hanawaltite (Cl2Hg7O3), ε_biax = -2% in the (001) plane by DSH+SOC -> calculated electronic band gap 2.25 eV
Hf2TaWC4 (space group C2/m) by LDA (VWN) -> density of states within about 0.2 eV of the Fermi energy 0.318 states/eV per atom
GaN2NiTi4 (space group P-6m2, no. 187) by LDA -> density of states within about 0.2 eV of the Fermi energy 0.746 states/eV per atom
BiCu3Se4 (space group P-43m, no. 215) by GGA-PBEsol -> E_f -0.15 eV per atom
FeHSn (space group Pmma, no. 51) by GGA-PBEsol -> E_f 0.22 eV per atom
BeCd3Se6Sn2 (space group P3m1, no. 156) by HSE -> E_f -0.48 eV per atom
Nb3Ni2 (space group P63/mmc, no. 194), keeping the Nb3Pt2 lattice by MS0 -> density of states within about 0.2 eV of the Fermi energy 1.291 states/eV per atom
C16H11ClO (space group P1), +0.5% biaxial strain in the (001) plane by r²SCAN+D3(BJ)-ATM (remark: doubtful) -> electron band mass 5.87 m_e
NiPd6Zn (space group P4/mmm, no. 123) by r²SCAN -> average volume per atom 14.3 A^3/atom
At3P (space group R-3, no. 148) by rev-vdW-DF2 -> E_f -0.16 eV per atom
AlIn2N2P (space group P3m1, no. 156) by GGA-PBEsol -> density of states within about 0.4 eV of the Fermi energy 0.069 states/eV per atom
HfRhCuZn (space group I-4m2) by GGA-PBEsol -> average volume per atom 14.7 A^3/atom